| crystal | case | functional | remark | Zr 3d5/2 BE (vs. E_vac of the adsorbate-free surface, one-point calibration to experiment) [eV] |
|---|---|---|---|---|
| hydroxylated monoclinic ZrO2(001), with 7.5 bridging OH per nm² | surface Zr atom (bonded to 6 O, and to Cl of the adsorbate; 1.1 Å below the adsorbate-free surface's top heavy atom) beside the adsorbed product of the step O-H* + HfCl4 → O-HfCl3* + HCl, coverage 0.93 per nm² | r2SCAN ΔSCF on r2SCAN+rVV10 geometries | its lab check passed, but had no case like this; its calibration, in a metal, may not carry over; the product may have lower forms; less sure for a transition metal in a compound | 186.57 |